{"compound": "Ag3NbS4", "space_group": "P-43m", "method": "PET-OMat-S+D3(BJ) (machine-learned potential)", "volume [Å3/atom]": 26.2}
{"compound": "Ti2Ru4IrAl3", "space_group": "P4mm", "method": "DFT-PBEsol", "resistivity ρ at 300 K [μΩ·cm]": 15.3}
{"compound": "Mg2NbPd3", "space_group": "P4/mmm", "method": "hybrid DFT (HSE06)", "volume [Å3/atom]": 15.7}
{"compound": "Hg4ZnSe5", "space_group": "R3m", "method": "PET-OMat-S (machine-learned potential)", "C44 [GPa]": 14.05, "Hill-averaged Poisson ratio": 0.338, "polycrystalline P-wave velocity [km/s]": 2.987, "polycrystalline shear wave velocity [km/s]": 1.477, "θ_D from elastic constants [K]": 160.0}
{"compound": "CdHfN2", "space_group": "R-3m", "system": "-0.8% biaxial strain in the (0001) plane", "method": "DFT (r2SCAN)", "remark": "doubtful: two programs disagree under PBEsol", "low-frequency dielectric constant": 58.7}
{"compound": "ZrPSe", "space_group": "Immm", "method": "DFT-PBEsol", "K_0 [GPa]": 118}
{"compound": "In6NP4As", "space_group": "R3", "system": "+1% biaxial strain in the (0001) plane", "method": "DFT-PBEsol", "minimum optical phonon frequency ω_min at the Γ point (imaginary modes negative) [cm^-1]": 50.92}
{"compound": "YCO3F", "space_group": "P-62m", "method": "SevenNet-0 (machine-learned potential)", "volume [Å3/atom]": 11.1}
{"compound": "L12 tantalum trialuminide", "method": "r2SCAN+SOC", "electronic DOS in a window of about ±0.2 eV centered on the Fermi energy [states/eV per atom]": 0.505, "mean Fermi velocity ⟨v_F⟩ [10⁵ m/s]": 5.754}
{"compound": "CaYPdAg", "space_group": "F-43m", "method": "DFT-PBEsol", "resistivity ρ at 300 K [μΩ·cm]": 11.1}
{"compound": "WRe2O8", "space_group": "P-3m1", "method": "rVV10", "enthalpy of formation [eV atom⁻¹]": -1.73}
{"compound": "PdGeS4", "space_group": "P2/m", "system": "at 2 GPa", "method": "DFT (LDA)", "remark": "without LO-TO splitting", "maximum zone-center phonon frequency (no LO-TO splitting) [cm^-1]": 358}
{"compound": "W2TaSi6", "space_group": "Fmmm", "method": "r2SCAN+SOC", "electronic DOS in a window of about ±0.2 eV centered on the Fermi energy [states/eV per atom]": 0.246}
{"compound": "BiSbAlS4Cl", "space_group": "Cm", "method": "HSE06+D3(BJ)", "electron band mass [m_0]": 0.32}
{"compound": "Ta5VSn6", "space_group": "C2/m", "method": "WC", "electronic DOS in a window of about ±0.4 eV centered on the Fermi energy [states/eV per atom]": 0.587}
{"compound": "ZrIr2Ga", "space_group": "P4/mmm", "method": "DFT (r2SCAN)", "volume [Å3/atom]": 15.8}
{"compound": "PtPdSe4", "space_group": "C2/m", "system": "-1.5% biaxial strain in the (100) plane", "method": "rVV10", "minimum optical phonon frequency ω_min at the Γ point (imaginary modes negative) [cm^-1]": 82.75}
{"compound": "L12 TiIr3", "space_group": "Pm-3m", "method": "DFT-PBEsol", "electron-phonon coupling strength λ": 0.394, "electron mean free path at 300 K [nm]": 7.922}
{"compound": "PbSn4S5", "space_group": "R-3m", "method": "SCAN+rVV10", "volume [Å3/atom]": 24.6}
{"compound": "PbTi2SnO6", "space_group": "Amm2", "method": "DFT-PBEsol", "enthalpy of formation [eV atom⁻¹]": -2.38}
{"compound": "Hf2ZrZn3Al6", "space_group": "C2/m", "method": "DFT-PBEsol", "electronic DOS in a window of about ±0.4 eV centered on the Fermi energy [states/eV per atom]": 0.270, "shear modulus (VRH average) [GPa]": 83.74, "E_Hill [GPa]": 201.8, "frequency of the highest optical mode at Γ in the computed cell [cm^-1]": 354.1, "enthalpy of mixing ΔH_mix from the P4/mmm end members HfZnAl2 and ZrZnAl2 [meV/atom]": 0.029, "Hill-averaged Poisson ratio": 0.205}
{"compound": "CaMg2SeS2", "space_group": "Immm", "method": "SCAN+rVV10", "remark": "doubtful", "electron band mass [m_0]": 0.46}
{"compound": "Mn2GaSi", "space_group": "Cmmm", "method": "vdW-DF-cx", "net magnetization [μB per atom]": 0.96}
{"compound": "CsKTiF6", "space_group": "P312", "system": "on the lattice of CsKZrF6", "method": "DFT-PBEsol", "minimum optical phonon frequency ω_min at the Γ point (imaginary modes negative) [cm^-1]": 36.22, "average ε_∞": 1.966, "n_avg (long-wavelength limit, mean over directions)": 1.402, "birefringence Δn (n_e − n_o)": -0.025}